We ran revTPSS on Li₄ReO₄ in I4/m and found that its DOS near E_F (about ±0.2 eV) is 0.178 states/eV per atom, its spin polarization near E_F is 20.09 % and its max. atomic spin moment m_s is 0.182 μB.

When hexagonal Sb₂Te in P-3m1 is calculated with r²SCAN+rVV10 (remark: doubtful), the DOS near E_F (about ±0.2 eV) is 0.091 states/eV per atom.

When B2 TiPt in Pm-3m is calculated with r²SCAN+rVV10, the DOS near E_F (about ±0.2 eV) is 1.312 states/eV per atom and the average Fermi velocity is 4.094 10⁵ m/s.

We ran PBEsol+D3(BJ) on LiLaPbP₂ in Pmmm (+1.5% strain applied along the [100] axis) and found that its DOS near E_F (about ±0.2 eV) is 0.302 states/eV per atom.

We ran DFT (PBE) on CoPtNi in Imm2 (-2% (001) biaxial strain) and found that its DOS near E_F (about ±0.2 eV) is 0.935 states/eV per atom, its average Fermi velocity is 3.277 10⁵ m/s, its spin polarization near E_F is -61.45 %, its max. atomic spin moment m_s is 1.938 μB, its strain energy is 12.70 meV atom⁻¹ and its mean in-plane stress σ_∥ (positive = tensile) is -7.762 GPa.

When MnCoNiGe in F-43m is calculated with r2SCAN meta-GGA, the DOS near E_F (about ±0.2 eV) is 0.261 states/eV per atom, the average Fermi velocity is 6.327 10⁵ m/s, the spin polarization near E_F is 27.22 % and the max. atomic spin moment m_s is 3.726 μB.

When HfPt₃Si₄ in Pm is calculated with r2SCAN meta-GGA, the DOS near E_F (about ±0.2 eV) is 0.441 states/eV per atom.

When Ge2Si3C3Sn2 in R3m is calculated with LAK, the DOS near E_F (about ±0.2 eV) is 0.142 states/eV per atom.

When TiRu in Pm-3m (keeping the ScRu lattice) is calculated with DFT (PBEsol), the DOS near E_F (about ±0.2 eV) is 0.262 states/eV per atom and the average Fermi velocity is 6.431 10⁵ m/s.

When InSb in Fm-3m (keeping the InAs lattice) is calculated with r²SCAN+SOC, the DOS near E_F (about ±0.2 eV) is 0.446 states/eV per atom and the average Fermi velocity is 10.76 10⁵ m/s.

We ran DFT-LDA on SnZnTe2 in P4/mmm and found that its DOS near E_F (about ±0.2 eV) is 0.640 states/eV per atom and its average Fermi velocity is 7.191 10⁵ m/s.

We ran DFT-LDA on HfMo₂Cr in P2/m and found that its DOS near E_F (about ±0.2 eV) is 0.804 states/eV per atom and its average Fermi velocity is 4.636 10⁵ m/s.